DFT results

[r2SCAN + spin-orbit coupling] CsNaThCl6 in P-31c: valence spin splitting = 0.00 meV, valence spin splitting coefficient α = 0.00 eV Å, conduction spin splitting = 0.00 meV, conduction spin splitting coefficient α = 0.00 eV Å
[r2SCAN+rVV10] triclinic C₁₀H₁₄N₂O₄S in P-1: elastic constant (C45) = -1.9 GPa, elastic constant (C46) = -0.8 GPa, elastic constant (C56) = -1.0 GPa
[r²SCAN] orthorhombic Sc₃OsC₄ in Immm: mean Bader basin volume (Sc) = 9.3 Å³, mean Bader basin volume (Os) = 17.2 Å³, mean Bader basin volume (C) = 11.7 Å³
[r2SCAN+rVV10] monoclinic Rb₂TbHoTe₄ in P2/m: formation energy = -1.65 eV/atom
[r2SCAN+U] monoclinic NaCu₃F₇ in C2/c: net magnetic moment = 0.00 μB/atom
[r2SCAN+U] tetragonal Rb₄V₃F₁₀ in I4/mmm: net magnetic moment = 0.00 μB/atom
[r2SCAN+rVV10] KCdPdCl6 in C2: net magnetic moment = 0.00 μB/atom
[r2SCAN + spin-orbit coupling] monoclinic Li₃YSc₂Te₆ in C2/m: valence split off energy = 0.93 eV, valence spin splitting = 0.00 meV, valence spin splitting coefficient α = 0.00 eV Å, conduction spin splitting = 0.00 meV, conduction spin splitting coefficient α = 0.00 eV Å
[r²SCAN] trigonal CaRuIrP₂ in P3₂21: volume = 17.6 Å³/atom
[r2SCAN+U] Cs3Li2UBr9 in P-3m1: electrons per atom (filled shells, Cs 5p) = 6.0, band centre from the valence band top (filled shells, Cs 5p) = -7.06 eV, electrons per atom (filled shells, U 6d) = 2.3, electrons per atom (filled shells, U 5f) = 2.8, band centre from the valence band top (filled shells, U 5f) = -0.77 eV, electrons per atom (filled shells, Br 4p) = 5.5
[r²SCAN] orthorhombic CrRh₄Pt in Pmmm: nearest neighbours (Rh–Rh) = 2.61 Å, nearest neighbours (Cr–Rh) = 2.63 Å, nearest neighbours (Pt–Pt) = 2.70 Å
[r2SCAN+U] monoclinic AgMnO₂ in C2/m: net magnetic moment = 0.00 μB/atom